CdMgZn4Te6 (Cm) by PBEsol => m_e* 0.09 m0
Fr2MoOCl5 (I4mm) by r²SCAN => m_e* 2.25 m0
ZnRuLaBa₃O₈ (Amm2) by r²SCAN (remark: doubtful) => m_e* 1.92 m0
Sn₂Si₅C (I-4) by r²SCAN => m_e* 0.25 m0
RbKLiAs (P21/m) by PBEsol => m_e* 0.15 m0
AlLaF₆ (Fm-3m) by HISS => m_e* 0.64 m0
Al₄In₄AsP₅Sb₂ (P1) by PBEsol (remark: doubtful: the gap is so narrow that the bands may be inverted) => m_e* 0.11 m0
CdAt2 (R-3m), sheet, 1 layer by HSE06+D3 (remark: doubtful) => m_e* 0.21 m0
TiHf₃S₅Se₃ (Cm) by LDA (remark: doubtful: the gap is so narrow that the bands may be inverted) => m_e* 0.61 m0
Al₆AsSb₅ (C2) by HSE12 (remark: doubtful) => m_e* 0.28 m0
gamma-InSe, isolated sheet, 2L by rVV10 => m_e* 0.14 m0
NbSe₂IBr (P-1), isolated sheet, thickness 1 layer by LDA => m_e* 0.85 m0
TaFr₂OCl₅ (I4mm) by PBEsol => m_e* 1.54 m0
Sn₂O₃ (R-3) by SOGGA (remark: doubtful) => m_e* 1.03 m0
VNbTaO₆ (Cm) by r²SCAN (remark: doubtful) => m_e* 1.51 m0
HHgOF (Pmn2₁) by r²SCAN => m_e* 0.33 m0